Computed values

TmNi2As2 in P3_221, No. 154 was studied in PBE, where its E_f equals -0.6 eV/atom.